First-principles data

Calculations on D019 Ti₃Ga (-0.75% biaxial strain parallel to (0001)) with r2SCAN meta-GGA yield an energy relative to the unstrained structure of 1.547 meV atom⁻¹ and an average in-plane normal stress (+ tensile, − compressive) of -2.051 GPa. With SevenNet-0 (machine-learned potential), we obtain for Ba₃HfZr₂O₉ (#65) ([100], [001] shear strain component = +1.2%) an energy relative to the unstrained structure of 0.572 meV atom⁻¹ and a shearing stress (τ) of 1.006 GPa. Calculations on Pt₃Pd₅ (#35) (+2% biaxial strain parallel to (001)) with MACE-MPA-0 (machine-learned potential) yield an energy relative to the unstrained structure of 11.28 meV atom⁻¹ and an average in-plane normal stress (+ tensile, − compressive) of 5.747 GPa. Calculations on KSbSe2 (P2/c) (+4.5% uniaxial strain along [001]) with DFT (PBE) yield an energy relative to the unstrained structure of 6.149 meV atom⁻¹ and an applied uniaxial stress (σ > 0 for tension) of 1.313 GPa. With PET-OMat-S+D3(BJ) (machine-learned potential), we obtain for ordered GaTe₀.₁₂₅Se₀.₈₇₅ (#156) (-1.6% biaxial strain parallel to (0001)) an energy relative to the unstrained structure of 4.379 meV atom⁻¹ and an average in-plane normal stress (+ tensile, − compressive) of -1.794 GPa. With PW91, we obtain for ordered SnS₀.₅Te₀.₅ (#8) (-2% strain applied along the [100] axis) an energy relative to the unstrained structure of 1.436 meV atom⁻¹ and an applied uniaxial stress (σ > 0 for tension) of -0.739 GPa. With DFT (PBE), we obtain for a two-dimensional structure of tungsten disulfide (in-plane uniaxial ε = +2%, ⊥ shortest lattice translation, other dimensions kept constant) an energy relative to the unstrained structure of 5.272 meV atom⁻¹ and a uniaxial stress (tension positive) of 2.821 N/m. With PET-OMat-S (machine-learned potential), we obtain for Ta3WMo3 (R3m) (-2.25% biaxial strain in the (0001) plane) an energy relative to the unstrained structure of 16.92 meV atom⁻¹ and an average in-plane normal stress (+ tensile, − compressive) of -7.381 GPa. Calculations on BaSrHf2O6 (P4/mmm) (+2% uniaxial strain along [110]) with DFT (PBE) yield an energy relative to the unstrained structure of 4.051 meV atom⁻¹ and an applied uniaxial stress (σ > 0 for tension) of 4.582 GPa. Calculations on MgYAuPb (F-43m) (+2% biaxial strain in the (001) plane, other dimensions held) with SevenNet-0 (machine-learned potential) yield an energy relative to the unstrained structure of 6.638 meV atom⁻¹ and an average in-plane normal stress (+ tensile, − compressive) of 2.140 GPa. Calculations on Cd₂PI (#160) (+1.5% biaxial strain parallel to (0001)) with PET-OMat-S+D3(BJ) (machine-learned potential) yield an energy relative to the unstrained structure of 3.981 meV atom⁻¹ and an average in-plane normal stress (+ tensile, − compressive) of 1.304 GPa. Calculations on ordered Hg₀.₅Cd₀.₅S₀.₇₅Se₀.₂₅ (#156) (-1.5% biaxial strain parallel to (112̄0)) with r2SCAN meta-GGA yield an energy relative to the unstrained structure of 2.821 meV atom⁻¹ and an average in-plane normal stress (+ tensile, − compressive) of -1.042 GPa. With PET-OMat-S (machine-learned potential), we obtain for gamma′-Cu₃Al (-1% biaxial strain parallel to (001)) an energy relative to the unstrained structure of 1.627 meV atom⁻¹ and an average in-plane normal stress (+ tensile, − compressive) of -2.236 GPa. With DFT (PBEsol), we obtain for ordered Ga₀.₅Al₀.₅N (#160) (-1.5% strain applied along the [112̄0] axis) an energy relative to the unstrained structure of 2.355 meV atom⁻¹ and an applied uniaxial stress (σ > 0 for tension) of -4.585 GPa. Calculations on Ti₂NbVN₄ (#12) (+1.2% biaxial strain parallel to (001)) with PET-MAD-S 1.6 (machine-learned potential) yield an energy relative to the unstrained structure of 4.443 meV atom⁻¹ and an average in-plane normal stress (+ tensile, − compressive) of 5.963 GPa. With PBE+D3(BJ), we obtain for Bi₃SbSe₃Te₃ (#160) ([112̄0], [11̄00] shear strain component = +4.5%) an energy relative to the unstrained structure of 5.800 meV atom⁻¹ and a shearing stress (τ) of 1.358 GPa. With PET-OMat-S (machine-learned potential), we obtain for Re₃Fe₃Pt₂ (#38) (-3% strain applied along the [001] axis) an energy relative to the unstrained structure of 11.75 meV atom⁻¹ and an applied uniaxial stress (σ > 0 for tension) of -9.535 GPa. With PET-OMat-S+D3(BJ) (machine-learned potential), we obtain for TiSn2S6 (P-3m1) (+2.4% biaxial strain in the (0001) plane) an energy relative to the unstrained structure of 11.32 meV atom⁻¹ and an average in-plane normal stress (+ tensile, − compressive) of 3.436 GPa. Calculations on TiVC2 (R-3m) (-3% biaxial strain in the (11-20) plane) with PET-OMAD-S (machine-learned potential) yield an energy relative to the unstrained structure of 29.99 meV atom⁻¹ and an average in-plane normal stress (+ tensile, − compressive) of -18.66 GPa. Calculations on ordered Hf₀.₂₅Zr₀.₇₅O₂ (#115) (+1.6% strain applied along the [110] axis) with DFT (PBE) yield an energy relative to the unstrained structure of 3.450 meV atom⁻¹ and an applied uniaxial stress (σ > 0 for tension) of 6.200 GPa. Calculations on TiWGe (#189) (-0.5% biaxial strain parallel to (112̄0)) with MACE-MPA-0 (machine-learned potential) yield an energy relative to the unstrained structure of 0.708 meV atom⁻¹ and an average in-plane normal stress (+ tensile, − compressive) of -1.448 GPa. Calculations on RbAu₃S₂ (#12) (-2.25% strain applied along the [010] axis) with DFT (PBE) yield an energy relative to the unstrained structure of 7.165 meV atom⁻¹ and an applied uniaxial stress (σ > 0 for tension) of -3.399 GPa. Calculations on ordered In₀.₇₅Ga₀.₂₅As₀.₅Sb₀.₅ (#8) (+2.4% biaxial strain parallel to (010)) with WC yield an energy relative to the unstrained structure of 9.748 meV atom⁻¹ and an average in-plane normal stress (+ tensile, − compressive) of 2.336 GPa. Calculations on ordered PbS₀.₅Se₀.₅ (#123) (+1% strain applied along the [001] axis) with DFT (PBE) yield an energy relative to the unstrained structure of 0.952 meV atom⁻¹ and an applied uniaxial stress (σ > 0 for tension) of 1.079 GPa. Calculations on elpasolite Rb₂KVF₆ (-1.2% strain applied along the [111] axis) with PET-OMat-S (machine-learned potential) yield an energy relative to the unstrained structure of 0.239 meV atom⁻¹ and an applied uniaxial stress (σ > 0 for tension) of -0.342 GPa. Calculations on LiCoF₄ (#14) (+1% strain applied along the [100] axis) with MACE-MPA-0 (machine-learned potential) (remark: not the ground state) yield an energy relative to the unstrained structure of 0.186 meV atom⁻¹ and an applied uniaxial stress (σ > 0 for tension) of 0.498 GPa. With PET-OMat-S (machine-learned potential), we obtain for a two-dimensional structure of CoNiO₄ (εxx = +2%, other strain components zero, x ∥ shortest lattice vector) an energy relative to the unstrained structure of 3.889 meV atom⁻¹ and a uniaxial stress (tension positive) of 2.675 N/m. With DFT (PBEsol), we obtain for Nb₃WO₈ (#10) (-1% strain applied along the [010] axis) (remark: doubtful) an energy relative to the unstrained structure of 0.971 meV atom⁻¹. With PET-MAD-S 1.6 (machine-learned potential), we obtain for a two-dimensional structure of WSeTe (+1.2% equibiaxial in-plane strain) an energy relative to the unstrained structure of 2.576 meV atom⁻¹ and an average in-plane stress (tensile positive) of 1.002 N/m. Calculations on FeCoPtNi (#47) (-1% biaxial strain parallel to (001)) with PET-OMat-S (machine-learned potential) yield an energy relative to the unstrained structure of 2.200 meV atom⁻¹ and an average in-plane normal stress (+ tensile, − compressive) of -2.901 GPa. Calculations on a two-dimensional structure of GeSb₂S₄ (uniaxially strained in-plane by +1.2%, normal to a shortest lattice vector) with rev-vdW-DF2 yield an energy relative to the unstrained structure of 0.664 meV atom⁻¹ and a uniaxial stress (tension positive) of 0.958 N/m. With MACE-MPA-0 (machine-learned potential), we obtain for berlinite-type boron phosphate (+3% biaxial strain parallel to (0001)) an energy relative to the unstrained structure of 8.485 meV atom⁻¹ and an average in-plane normal stress (+ tensile, − compressive) of 4.187 GPa.